First-principles data

CdSnTeO₆ (P312, #149)
functional: HSE
mass density: 6.474 g/cm^3
mean nearest-neighbor separation: 1.988 angstrom
cell parameter a: 5.271 angstrom
cell parameter along the c axis: 4.848 angstrom
⟨d⟩ from the Sn site to its 6 NNs: 2.057 angstrom

HgGa4Bi4Te (R3m)
functional: r²SCAN
mass density: 7.319 g/cm^3
mean nearest-neighbor separation: 2.740 angstrom
cell parameter a: 4.520 angstrom
cell parameter along the c axis: 55.52 angstrom
⟨d⟩ from the Bi site to its 4 NNs: 2.762 angstrom